{"formula": "O-site C with added H close to the a-SiO₂/a-InGaZnO₄ interface", "case": "distance from interface 2 into the amorphous InGaZnO₄: 2.2 Å", "xc": "HISS", "remark": "one site in one model; one charge is only metastable; the glass itself may hold the carrier; includes a wider rearrangement of the stack; the same calculation in HSE06 missed its lab check", "(+1/0) charge transition level above the VBM of amorphous InGaZnO₄ [eV]": 3.71}